Calculated properties

Compound  Space group  System  Theory  Remark  Result
tetragonal NiRh₂Mg  I4̄m2  neutral interstitial N, 32 atoms/cell  r2SCAN+rVV10  doubtful: the average over energy may be far from the value at the Fermi level itself, and can even change the other way  density of states within about 0.4 eV of the Fermi level 0.996 states/eV per atom
rhombohedral FeTa₃Zr₂  R3̄m  -  r²SCAN  -  density of states within about 0.4 eV of the Fermi level 0.774 states/eV per atom
hexagonal Ga₂Ni₄ZrLa  P6̄m2  Pb at the Ga position, 1 out of 8  r2SCAN+rVV10  -  density of states within about 0.4 eV of the Fermi level 0.667 states/eV per atom
CuHf2Bi3  P-4m2  Zn substituting for Cu, 1 in 4  GGA-PBEsol  -  density of states within about 0.4 eV of the Fermi level 0.568 states/eV per atom
tetragonal Al₉Cu₂Ir  P4/mmm  neutral missing Ir atom, 48 atoms/cell  optB88-vdW  -  density of states within about 0.4 eV of the Fermi level 0.336 states/eV per atom
tetragonal AuPd₄Ba₂Sb₃  P4̄m2  neutral missing Sb atom (5-fold site), 30 atoms/cell  vdW-DF2  -  density of states within about 0.4 eV of the Fermi level 0.462 states/eV per atom
tetragonal Al₅CoNb  P4/mmm  Ir at the Co position, 1 out of 4  LDA (VWN)  -  density of states within about 0.4 eV of the Fermi level 0.500 states/eV per atom
trigonal WCrCN  P3m1  -  r²SCAN  -  density of states within about 0.4 eV of the Fermi level 0.522 states/eV per atom
WMo7N4  Pmm2  -  LDA  -  density of states within about 0.4 eV of the Fermi level 0.614 states/eV per atom
Au6ZnGa  C2/m  -  N12  doubtful  density of states within about 0.4 eV of the Fermi level 0.263 states/eV per atom
Rh6SnSb  Fm-3m  neutral Sn vacancy, 32-atom cell  optB88-vdW  -  density of states within about 0.4 eV of the Fermi level 1.078 states/eV per atom
hexagonal Ru₃Sc₃Ge₂Si  P6̄2m  neutral missing Sc atom, 27 atoms/cell  HSE  -  density of states within about 0.4 eV of the Fermi level 0.360 states/eV per atom
monoclinic Ga₂Ag₃Sc₂  C2/m  Zn at the Ga position, 1 out of 8  HSE03  -  density of states within about 0.4 eV of the Fermi level 0.476 states/eV per atom
tetragonal AlCuIrRu  P4mm  -  r2SCAN+SOC  -  density of states within about 0.4 eV of the Fermi level 0.700 states/eV per atom
monoclinic AlIn₄N₂As₃  Cm  Si at the In position (next to 4 As), 1 out of 12  GAM  -  density of states within about 0.4 eV of the Fermi level 0.109 states/eV per atom
MoCuAl10  P-1  neutral Mo-on-Al antisite (next to 9 Al and 3 Mo), 36-atom cell  LDA  -  density of states within about 0.4 eV of the Fermi level 0.511 states/eV per atom
cubic Al₄CuNi₃  Im3̄m  neutral antisite Al on the Cu sublattice, 32 atoms/cell  HSE  -  density of states within about 0.4 eV of the Fermi level 0.226 states/eV per atom
1T-TaS2  P-3m1  Cr substituting for Ta, 11.1% Cr  optB88-vdW  -  density of states within about 0.4 eV of the Fermi level 0.442 states/eV per atom; spin polarisation near the Fermi level -6.59 %; net spin moment of the cell 2.206 μB; largest spin moment on one atom 2.450 μB
tetragonal Mg₆SrGe₂  P4/mmm  As at the Ge position, 1 out of 8  GGA-PBEsol  -  density of states within about 0.4 eV of the Fermi level 0.358 states/eV per atom
tetragonal Y₈Si₅As  I4̄  neutral missing Si atom (site 1 of 2), 28 atoms/cell  GGA-PBEsol  -  density of states within about 0.4 eV of the Fermi level 0.722 states/eV per atom
rhombohedral GeSi₁₁C₂  R3m  N at the C position (site 1 of 2), 1 out of 6  r²SCAN  -  density of states within about 0.4 eV of the Fermi level 0.108 states/eV per atom
La2CoSi  R3m  neutral Si vacancy, 28-atom cell  HSE03  -  density of states within about 0.4 eV of the Fermi level 0.876 states/eV per atom
monoclinic Zr₄Hf₄C₄N  C2/m  -  BEEF-vdW  doubtful: the average over energy may be far from the value at the Fermi level itself, and can even change the other way  density of states within about 0.4 eV of the Fermi level 0.374 states/eV per atom
cubic AgAuYCa  F4̄3m  Cu at the Au position, 1 out of 8  GGA-PBEsol  -  density of states within about 0.4 eV of the Fermi level 0.659 states/eV per atom
V3Te2  Fmmm  -  LDA  -  density of states within about 0.4 eV of the Fermi level 0.753 states/eV per atom
cubic Pd₃V  Pm3̄m  -  HSE  -  density of states within about 0.4 eV of the Fermi level 0.492 states/eV per atom; spin polarisation near the Fermi level 21.83 %; largest spin moment on one atom 1.980 μB
tetragonal CuSrO₂  -  -  r²SCAN  -  density of states within about 0.4 eV of the Fermi level 0.174 states/eV per atom
inverse perovskite InSc₃N  -  Lu at the In position, with 25% lutetium  LDA  doubtful: the average over energy may be far from the value at the Fermi level itself, and can even change the other way  density of states within about 0.4 eV of the Fermi level 0.801 states/eV per atom
trigonal AgCo  P3̄m1  Au at the Ag position (site 3 of 3), with 16.7% gold  r²SCAN  -  density of states within about 0.4 eV of the Fermi level 0.671 states/eV per atom; spin polarisation near the Fermi level -62.44 %; net spin moment of the cell 11.32 μB; largest spin moment on one atom 2.026 μB
K2HfTaO6  Fm-3m  Ca substituting for K, 1 in 8  HSE  -  density of states within about 0.4 eV of the Fermi level 0.338 states/eV per atom
trigonal Al₃Cu₂  P3̄m1  Zr at the Cu position, 1 out of 18  r2SCAN+rVV10  -  density of states within about 0.4 eV of the Fermi level 0.288 states/eV per atom
orthorhombic PdSr₂Ba₃  Immm  In at the Pd position, with 16.7% indium  HSE  -  density of states within about 0.4 eV of the Fermi level 0.942 states/eV per atom